1. GaAl₅N₄P₂ (Cm), neutral V_Al (site 3 of 5), 24-atom cell, from the pure elements: SCAN+rVV10 (remark: doubtful: it includes the strain energy of another functional's geometry) formation energy 4.9 eV
2. Ta₁₀W (C2/m): DFT-PBEsol elastic Debye temperature 263.1 K
3. VIr8 (I4/mmm), (100) surface, 8.1 Å film: DFT (r2SCAN) work function 4.8 eV
4. Ag₂SnSSe₂ (Cmc2₁), (0 1 0) facet, 10.9 Å film: DFT-PBEsol calculated smallest direct gap 0.517 eV
5. CeSi₂ (I4₁/amd), (1 1 0) facet, 10.0 Å film: hybrid DFT (HSE06) work function 3.6 eV
6. ScMg₂Cu₂ (P1̄): MACE-MPA-0 (machine-learned potential) volume 19 Å³/atom
7. β-InSe, Sr_In, 1 in 16: DFT (LDA) net spin moment of the cell 0.957 μB, largest spin moment on one atom 0.094 μB
8. Co₃Pt₂Cu₃ (Pmmm), neutral V_Pt (next to 4 Co and 8 Cu), 32-atom cell, from the pure elements: DFT (r2SCAN) (remark: doubtful: it includes the strain energy of another functional's geometry) formation energy 2.0 eV
9. USn₃ (P4/mmm), neutral V_Sn (site 2 of 2), 32-atom cell: DFT-PBEsol mean outward shift of the defect site's first shell of neighbours -0.051 Å, largest shift of a host atom 0.109 Å
10. α-MoB2 (P6/mmm), Se substituting for B, 12.5% Se: DFT-PBEsol density of states within about 0.4 eV of the Fermi level 0.320 states/eV per atom
11. Cu₅Si₁₀Ge₂P₁₃ (Cm), close pair: r²SCAN+D3(BJ)-ATM interaction energy of the pair (negative for attraction) -0.732 eV
12. Hf₂ZnIn, (110) film, about 8 Å thick, with Ga for the outermost In: DFT-PBEsol mean distance to the nearest neighbour 2.842 Å, height between the outermost atoms 6.264 Å, distance from a replaced site to the nearest atom of the rest of the film 2.926 Å
13. LiCeCu2P2 (P-3m1): DFT (r2SCAN) magnetic moment 0.2 μB/atom
14. Ti3Pt3Ge2Si (P-62m): r²SCAN-L formation energy -0.8 eV/atom
15. Ga₃TeSeS, Al_Ga (next to 1 Ga, 1 S and 2 Te) in a sheet, 8.33% Al: MVS (remark: doubtful) ionization potential 5.9 eV
16. Hf₃Zr₃Ti₂N₈ (Cm), neutral V_N (next to 2 Hf, 2 Ti and 2 Zr), 48-atom cell: r²SCAN+SOC density of states within about 0.4 eV of the Fermi level 0.365 states/eV per atom
17. MnRuCoSn (F4̄3m), neutral Co_Ru, 32-atom cell, from the pure elements: PET-OMat-S (machine-learned potential) formation energy -0.2 eV
18. La3Co3Bi (P63/m), (0001) surface, 10.6 Å film: DFT (r2SCAN) work function 2.8 eV
19. TiFe₂Co₅ (I4/mmm), (1 0 0) facet, 9.6 Å film: DFT (r2SCAN) (remark: doubtful) work function 4.7 eV
20. FeRu₃Al₁₂ (Amm2): DFT (r2SCAN) onset of strong absorption (10 per μm) 1.136 eV, reflectance at 589 nm 44.07 %, refractive index at 589 nm 4.392, extinction coefficient at 589 nm 1.528, refractive index at 193 nm 1.409, extinction coefficient at 193 nm 2.621
21. Ta₄WRu (P4/mmm), (1 1 0) facet, 6.8 Å film: PET-OMat-S (machine-learned potential) surface energy 2.6 J/m2
22. TiNi₂Al (P6₃/mmc), Zn_Al, 1 in 8: DFT-PBEsol substitution energy 1.0 eV
23. Cs₂TlAs (P2₁/m), (0 1 0) facet, 9.9 Å film: DFT-PBEsol calculated smallest direct gap 0.542 eV
24. Y3ZrRh4 (P4/mmm), neutral Zr vacancy, 32-atom cell: r²SCAN+SOC density of states within about 0.4 eV of the Fermi level 0.477 states/eV per atom